{"compound": "RbCsSe", "space_group": "P4/nmm", "method": "r2SCAN meta-GGA", "computed smallest valence-to-conduction band gap at the same k-point [eV]": 2.180}